Simulation summary

| formula | space group | case | functional | remark | result |
|---|---|---|---|---|---|
| Co (cobalt) | P6_3/mmc, hexagonal | isolated [2-1-10] nanowire with a diameter of 0.98 nm, made, longitudinal transport at 300 K, 18 atoms per period | PBEsol | not checked against measurements; a lower magnetic state may have been missed | ballistic Landauer conductance 14.3 G₀; area-specific ballistic conductance G_bal/A 1.46 ×10¹⁵ S/m²; ballistic G/A as a fraction of the bulk value 1.31; conductivity ratio σ/σ_bulk assuming equal, constant relaxation times 1.30; majority-spin fraction of the ballistic conductance 42 % |
| Mo3Si (trimolybdenum silicide) | Pm-3n, cubic | isolated [100] nanowire with a diameter of 0.55 nm, made, 8 atoms/cell, cell formula Mo6Si2, 300 K, I ∥ wire axis | RPBE on rescaled r²SCAN geometries | not checked against measurements | ballistic Landauer conductance 2.06 G₀; area-specific ballistic conductance G_bal/A 0.659 ×10¹⁵ S/m²; ballistic G/A as a fraction of the bulk value 0.820; conductivity ratio σ/σ_bulk assuming equal, constant relaxation times 0.749; majority-spin fraction of the ballistic conductance 48 % |
| Pd2Si | P-62m | free-standing 0.56 nm diameter [0001] nanowire, 6 atoms per repeat, as Pd4Si2, 300 K, current along the wire | PBEsol on rescaled r²SCAN geometries | not checked against measurements; partly reconstructed from the ideal cut | ballistic conductance at E − E_F = -0.2 eV 3.99 G₀; ballistic conductance at E − E_F = -0.1 eV 4.02 G₀; ballistic conductance at E − E_F = +0.1 eV 4.98 G₀; ballistic conductance at E − E_F = +0.2 eV 5.10 G₀ |
| Al3Ti (titanium trialuminide) | I4/mmm, tetragonal | isolated [001] nanowire with a diameter of 0.61 nm, made, D022 structure, 16 atoms per repeat, as Al12Ti4, 300 K, current along the wire | r2SCAN | not checked against measurements; partly reconstructed from the ideal cut; magnetic here, unlike the bulk, perhaps spuriously | ballistic Landauer conductance 1.00 G₀; area-specific ballistic conductance G_bal/A 0.266 ×10¹⁵ S/m²; ballistic G/A as a fraction of the bulk value 0.532; conductivity ratio σ/σ_bulk assuming equal, constant relaxation times 0.466; majority-spin fraction of the ballistic conductance 50 % |
| Al (aluminum) | Fm-3m, cubic | isolated [100] nanowire with a diameter of 0.45 nm, made, longitudinal transport at 300 K, 4 atoms per period | PBEsol on rescaled r²SCAN geometries | not checked against measurements; run without spin, though it may be magnetic | ballistic conductance at E − E_F = -0.2 eV 3.99 G₀; ballistic conductance at E − E_F = -0.1 eV 4.00 G₀; ballistic conductance at E − E_F = +0.1 eV 4.00 G₀; ballistic conductance at E − E_F = +0.2 eV 4.00 G₀ |
| Os (osmium) | P6_3/mmc, hexagonal | isolated [10-10] nanowire with a diameter of 0.48 nm, made, longitudinal transport at 300 K, 6 atoms per period | r2SCAN | not checked against measurements; magnetic here, unlike the bulk, perhaps spuriously | ballistic Landauer conductance 2.52 G₀; area-specific ballistic conductance G_bal/A 1.10 ×10¹⁵ S/m²; ballistic G/A as a fraction of the bulk value 0.980; conductivity ratio σ/σ_bulk assuming equal, constant relaxation times 0.667; majority-spin fraction of the ballistic conductance 60 % |
| W (tungsten) | Im-3m, cubic | isolated [100] nanowire with a diameter of 0.76 nm, made, longitudinal transport at 300 K, 9 atoms per period | r2SCAN | not checked against measurements | ballistic conductance at E − E_F = -0.2 eV 10.0 G₀; ballistic conductance at E − E_F = -0.1 eV 11.6 G₀; ballistic conductance at E − E_F = +0.1 eV 11.2 G₀; ballistic conductance at E − E_F = +0.2 eV 9.08 G₀ |
| RuAl (ruthenium aluminide) | Pm-3m, cubic | isolated [111] nanowire with a diameter of 1.33 nm, made, 54 atoms/cell, cell formula Al27Ru27, 300 K, I ∥ wire axis | RPBE on rescaled r²SCAN geometries | not checked against measurements; functionals differ widely on its moments; the k-mesh may miscount a channel | ballistic Landauer conductance 9.80 G₀; area-specific ballistic conductance G_bal/A 0.534 ×10¹⁵ S/m²; ballistic G/A as a fraction of the bulk value 0.395; conductivity ratio σ/σ_bulk assuming equal, constant relaxation times 0.125; majority-spin fraction of the ballistic conductance 49 % |
| Nb (niobium metal) | Im-3m, cubic | isolated [110] nanowire with a diameter of 0.45 nm, made, longitudinal transport at 300 K, 4 atoms per period | RPBE on rescaled r²SCAN geometries | not checked against measurements; the k-mesh may miscount a channel; run without spin, though it may be magnetic | ballistic conductance at E − E_F = -0.2 eV 5.92 G₀; ballistic conductance at E − E_F = -0.1 eV 5.95 G₀; ballistic conductance at E − E_F = +0.1 eV 4.71 G₀; ballistic conductance at E − E_F = +0.2 eV 3.99 G₀ |
| Mo (molybdenum) | Im-3m, cubic | isolated [111] nanowire with a diameter of 0.6 nm, made, longitudinal transport at 300 K, 5 atoms per period | PBEsol on rescaled r²SCAN geometries | not checked against measurements | ballistic conductance at E − E_F = -0.2 eV 5.56 G₀; ballistic conductance at E − E_F = -0.1 eV 5.64 G₀; ballistic conductance at E − E_F = +0.1 eV 6.00 G₀; ballistic conductance at E − E_F = +0.2 eV 6.25 G₀ |
| TaAs | I41md | free-standing 0.6 nm diameter [110] nanowire, 8 atoms per repeat, as Ta4As4, 300 K, current along the wire | PBEsol on rescaled r²SCAN geometries | not checked against measurements; partly reconstructed from the ideal cut | ballistic Landauer conductance 3.00 G₀; area-specific ballistic conductance G_bal/A 0.824 ×10¹⁵ S/m²; ballistic G/A as a fraction of the bulk value 18.8; conductivity ratio σ/σ_bulk assuming equal, constant relaxation times 30.5 |
| RuSi (ruthenium monosilicide) | Pm-3m, cubic | isolated [111] nanowire with a diameter of 0.43 nm, made, 6 atoms/cell, cell formula Ru3Si3, 300 K, I ∥ wire axis | PBEsol on rescaled r²SCAN geometries | not checked against measurements | ballistic Landauer conductance 2.43 G₀; area-specific ballistic conductance G_bal/A 1.28 ×10¹⁵ S/m²; ballistic G/A as a fraction of the bulk value 2.81; conductivity ratio σ/σ_bulk assuming equal, constant relaxation times 1.27; majority-spin fraction of the ballistic conductance 41 % |
| Pt (platinum) | Fm-3m, cubic | isolated [110] nanowire with a diameter of 0.46 nm, made, longitudinal transport at 300 K, 3 atoms per period | r²SCAN on rescaled PBEsol geometries | not checked against measurements; functionals differ widely on its moments; its moments gain little, and may vanish with more k-points; another spin state competes | ballistic Landauer conductance 4.16 G₀; area-specific ballistic conductance G_bal/A 1.96 ×10¹⁵ S/m²; ballistic G/A as a fraction of the bulk value 0.962; conductivity ratio σ/σ_bulk assuming equal, constant relaxation times 1.06; majority-spin fraction of the ballistic conductance 40 % |
| RhAl (rhodium aluminide) | Pm-3m, cubic | isolated [110] nanowire with a diameter of 0.49 nm, made, 6 atoms/cell, cell formula Al3Rh3, 300 K, I ∥ wire axis | PBEsol + non-self-consistent spin-orbit coupling on rescaled r²SCAN geometries | not checked against measurements; gapped, so only thermal carriers conduct and the value is very unsure | ballistic Landauer conductance 0.189 G₀; area-specific ballistic conductance G_bal/A 0.0782 ×10¹⁵ S/m²; ballistic G/A as a fraction of the bulk value 0.185; conductivity ratio σ/σ_bulk assuming equal, constant relaxation times 0.0869 |
| TaP (tantalum phosphide) | I4_1md, tetragonal | isolated [100] nanowire with a diameter of 1.2 nm, made, 24 atoms/cell, cell formula Ta12P12, 300 K, I ∥ wire axis | RPBE on rescaled r²SCAN geometries | not checked against measurements; functionals differ widely on its moments; another spin state competes; the k-mesh may miscount a channel | ballistic conductance at E − E_F = -0.2 eV 4.72 G₀; ballistic conductance at E − E_F = -0.1 eV 5.51 G₀; ballistic conductance at E − E_F = +0.1 eV 5.36 G₀; ballistic conductance at E − E_F = +0.2 eV 5.36 G₀ |
| NiSi2 (nickel disilicide) | Fm-3m, cubic | isolated [110] nanowire with a diameter of 1.02 nm, made, 24 atoms/cell, cell formula Ni8Si16, 300 K, I ∥ wire axis | RPBE on rescaled r²SCAN geometries | not checked against measurements | ballistic Landauer conductance 6.01 G₀; area-specific ballistic conductance G_bal/A 0.549 ×10¹⁵ S/m²; ballistic G/A as a fraction of the bulk value 0.922; conductivity ratio σ/σ_bulk assuming equal, constant relaxation times 0.931 |
| Cu (copper) | Fm-3m, cubic | isolated [110] nanowire with a diameter of 1.02 nm, made, longitudinal transport at 300 K, 18 atoms per period | RPBE on rescaled r²SCAN geometries | not checked against measurements | ballistic Landauer conductance 12.3 G₀; area-specific ballistic conductance G_bal/A 1.11 ×10¹⁵ S/m²; ballistic G/A as a fraction of the bulk value 0.991; conductivity ratio σ/σ_bulk assuming equal, constant relaxation times 0.883 |
| Al3Sc (scandium trialuminide) | Pm-3m, cubic | isolated [100] nanowire with a diameter of 1.73 nm, made, 56 atoms/cell, cell formula Al42Sc14, 300 K, I ∥ wire axis | r2SCAN | not checked against measurements | ballistic Landauer conductance 10.3 G₀; area-specific ballistic conductance G_bal/A 0.340 ×10¹⁵ S/m²; ballistic G/A as a fraction of the bulk value 0.585; conductivity ratio σ/σ_bulk assuming equal, constant relaxation times 0.360 |
| WC | P-6m2 | free-standing 0.83 nm diameter [10-10] nanowire, 26 atoms per repeat, as W13C13, 300 K, current along the wire | PBEsol on rescaled r²SCAN geometries | not checked against measurements; the k-mesh may miscount a channel | ballistic conductance at E − E_F = -0.2 eV 2.05 G₀; ballistic conductance at E − E_F = -0.1 eV 3.11 G₀; ballistic conductance at E − E_F = +0.1 eV 1.99 G₀; ballistic conductance at E − E_F = +0.2 eV 2.58 G₀ |
| Au (gold) | Fm-3m, cubic | isolated [111] nanowire with a diameter of 0.77 nm, made, longitudinal transport at 300 K, 19 atoms per period | PBEsol + non-self-consistent spin-orbit coupling on rescaled r²SCAN geometries | not checked against measurements; partly reconstructed from the ideal cut | ballistic conductance at E − E_F = -0.2 eV 4.08 G₀; ballistic conductance at E − E_F = -0.1 eV 3.27 G₀; ballistic conductance at E − E_F = +0.1 eV 2.87 G₀; ballistic conductance at E − E_F = +0.2 eV 2.74 G₀ |
| CuAl2 | I4/mcm | free-standing 0.62 nm diameter [110] nanowire, 18 atoms per repeat, as Al12Cu6, 300 K, current along the wire | RPBE on rescaled r²SCAN geometries | not checked against measurements; run without spin, though it may be magnetic | ballistic conductance at E − E_F = -0.2 eV 3.17 G₀; ballistic conductance at E − E_F = -0.1 eV 3.96 G₀; ballistic conductance at E − E_F = +0.1 eV 5.96 G₀; ballistic conductance at E − E_F = +0.2 eV 5.95 G₀ |
| RhSi (rhodium silicide) | Pnma, orthorhombic | isolated [100] nanowire with a diameter of 0.43 nm, made, 6 atoms/cell, cell formula Rh3Si3, 300 K, I ∥ wire axis | PBEsol + non-self-consistent spin-orbit coupling on rescaled r²SCAN geometries | not checked against measurements; partly reconstructed from the ideal cut | ballistic conductance at E − E_F = -0.2 eV 0.971 G₀; ballistic conductance at E − E_F = -0.1 eV 0.997 G₀; ballistic conductance at E − E_F = +0.1 eV 0.998 G₀; ballistic conductance at E − E_F = +0.2 eV 0.933 G₀ |
| WSi2 (tungsten disilicide) | I4/mmm, tetragonal | isolated [110] nanowire with a diameter of 0.58 nm, made, 9 atoms/cell, cell formula W3Si6, 300 K, I ∥ wire axis | r2SCAN | not checked against measurements; partly reconstructed from the ideal cut; magnetic here, unlike the bulk, perhaps spuriously | ballistic Landauer conductance 3.24 G₀; area-specific ballistic conductance G_bal/A 0.944 ×10¹⁵ S/m²; ballistic G/A as a fraction of the bulk value 7.20; conductivity ratio σ/σ_bulk assuming equal, constant relaxation times 6.15; majority-spin fraction of the ballistic conductance 77 % |
| Rh (metallic rhodium) | Fm-3m, cubic | isolated [110] nanowire with a diameter of 0.96 nm, made, longitudinal transport at 300 K, 14 atoms per period | PBEsol on rescaled r²SCAN geometries | not checked against measurements; functionals differ widely on its moments | ballistic Landauer conductance 16.3 G₀; area-specific ballistic conductance G_bal/A 1.79 ×10¹⁵ S/m²; ballistic G/A as a fraction of the bulk value 0.770; conductivity ratio σ/σ_bulk assuming equal, constant relaxation times 0.508; majority-spin fraction of the ballistic conductance 44 % |